First-principles data

Sc2Mg2CuAu2Zn in No. 115 / r2SCAN / interband imaginary permittivity ε″ at 0.5 eV 77 / interband imaginary permittivity ε″ at 0.75 eV 50 / interband imaginary permittivity ε″ at 1 eV 33 / interband imaginary permittivity ε″ at 1.25 eV 19 / interband imaginary permittivity ε″ at 1.5 eV 10 / interband imaginary permittivity ε″ at 2 eV 6.8
Mg4Rh2Cu in R-3m / r2SCAN / interband imaginary permittivity ε″ at 0.5 eV 59 / interband imaginary permittivity ε″ at 0.75 eV 64 / interband imaginary permittivity ε″ at 1 eV 31 / interband imaginary permittivity ε″ at 1.25 eV 28 / interband imaginary permittivity ε″ at 1.5 eV 23 / interband imaginary permittivity ε″ at 2 eV 15
HfZr2As2 in No. 127 / r2SCAN / interband imaginary permittivity ε″ at 0.5 eV 51 / interband imaginary permittivity ε″ at 0.75 eV 52 / interband imaginary permittivity ε″ at 1 eV 42 / interband imaginary permittivity ε″ at 1.25 eV 33 / interband imaginary permittivity ε″ at 1.5 eV 25 / interband imaginary permittivity ε″ at 2 eV 16
Ag8Se in No. 139 / r2SCAN / interband imaginary permittivity ε″ at 0.5 eV 69 / interband imaginary permittivity ε″ at 0.75 eV 50 / interband imaginary permittivity ε″ at 1 eV 40 / interband imaginary permittivity ε″ at 1.25 eV 32 / interband imaginary permittivity ε″ at 1.5 eV 23 / interband imaginary permittivity ε″ at 2 eV 17
TiMo in No. 74 / r2SCAN / interband imaginary permittivity ε″ at 3 eV 21 / interband imaginary permittivity ε″ at 5 eV 12
Ti4CoPd3 in No. 123 / r2SCAN / interband imaginary permittivity ε″ at 3 eV 16 / interband imaginary permittivity ε″ at 5 eV 11
CoNiB2 in Amm2 / r2SCAN / interband imaginary permittivity ε″ at 3 eV 12 / interband imaginary permittivity ε″ at 5 eV 9.4
BaPdZn in No. 198 / r2SCAN / interband imaginary permittivity ε″ at 3 eV 7.3 / interband imaginary permittivity ε″ at 5 eV 3.7